crystal; space group; system; functional; remark; result
rock salt NbC; Fm-3m; +3.38% shear strain between [110] and [001]; r2SCAN meta-GGA; doubtful: the differences between the cells may be largely numerical noise or rounding; "density of states within about 0.2 eV of the Fermi level 0.353 states/eV per atom; mean Fermi velocity 8.313 10⁵ m/s"
Ga6 In1 P4 Sb3; Cm; -; r2SCAN meta-GGA; -; "lattice constant a 13.66 Å; lattice constant b 4.091 Å; lattice constant c 12.25 Å; density 4.983 g/cm³; mean distance to the nearest neighbour 2.436 Å; β of the conventional cell 95.50 °"
Sr4Al5Si; Amm2; -; HSE06 hybrid DFT; -; calculated band gap 0.00 eV
As1 Ba2 F2 Hg2 Sb1; P4mm; -; DFT (PBEsol); without LO-TO splitting; highest zone-center phonon 225 cm⁻¹